DFT results

We ran SevenNet-l3i5 (machine-learned potential) on a neutral vacant B site (site 1 of 2) in MgScB<sub>4</sub> (No. 47) (relative to the pure elements, supercell of 24 atoms) and found that its defect formation enthalpy ΔH<sub>f</sub> is 2.4 eV.
We ran DFT (PBEsol) on a neutral vacant In site (next to 3 As and 3 P) in In<sub>3</sub>P<sub>2</sub>As (No. 164) (relative to the pure elements, supercell of 24 atoms) (remark: doubtful) and found that its defect formation enthalpy ΔH<sub>f</sub> is 2.2 eV.
We ran DFT (PBEsol) on a neutral vacant Se site in Zn<sub>4</sub>S<sub>3</sub>Se (No. 156) (relative to the pure elements, supercell of 32 atoms) and found that its defect formation enthalpy ΔH<sub>f</sub> is 3.3 eV.
We ran DFT (PBE) on a neutral Ge antisite on the Si site (site 1 of 5) in Ge<sub>3</sub>Si<sub>5</sub> (No. 8) (in the silicon-rich limit, using a cell of 32 atoms) (remark: doubtful: it includes the strain energy of another functional's geometry) and found that its defect formation enthalpy ΔH<sub>f</sub> is 0.0 eV.
When a neutral vacant Ta site (site 1 of 4) in Ta<sub>5</sub>NbN<sub>6</sub> (No. 8) (relative to the pure elements, supercell of 24 atoms) is calculated with DFT-LDA (remark: doubtful: it includes the strain energy of another functional's geometry), the defect formation enthalpy ΔH<sub>f</sub> is 5.8 eV.
When a neutral Sn vacancy in Sn2Si3Ge5 (I-4m2) (30-atom cell, from the pure elements) is calculated with DFT (PBE), the defect formation enthalpy ΔH<sub>f</sub> is 2.0 eV.
We ran r2SCAN meta-GGA on a neutral As-on-Zn antisite in RbZn4As3 (P4/mmm) (32-atom cell, from the pure elements) and found that its defect formation enthalpy ΔH<sub>f</sub> is 2.2 eV.
We ran r²SCAN+rVV10 on a neutral Co antisite on the Ti site (site 1 of 2) in CoNiTi<sub>2</sub>O<sub>6</sub> (No. 146) (relative to the pure elements, supercell of 40 atoms) (remark: not the ground state; doubtful: it includes the strain energy of another functional's geometry) and found that its defect formation enthalpy ΔH<sub>f</sub> is 6.7 eV.
When a neutral vacant S site in a sheet of HfS<sub>2</sub> (in the hafnium-rich limit, using a cell of 36 atoms) is calculated with DFT (PBE) (remark: doubtful: it includes the strain energy of another functional's geometry), the defect formation enthalpy ΔH<sub>f</sub> is -0.2 eV.
We ran SevenNet-0 (machine-learned potential) on a neutral Si vacancy in Ge3Si (R-3m) (72-atom cell, Si-rich) and found that its defect formation enthalpy ΔH<sub>f</sub> is 1.6 eV.
When the neutral O self-interstitial in andalusite (Al<sub>2</sub>SiO<sub>5</sub>) (relative to the pure elements, supercell of 32 atoms) is calculated with MACE-MPA-0 (machine-learned potential), the defect formation enthalpy ΔH<sub>f</sub> is 2.0 eV.
We ran rSCAN on the neutral Se self-interstitial in Mg<sub>4</sub>P<sub>2</sub>Se (No. 123) (relative to the pure elements, supercell of 28 atoms) (remark: doubtful: it includes the strain energy of another functional's geometry) and found that its defect formation enthalpy ΔH<sub>f</sub> is -3.1 eV.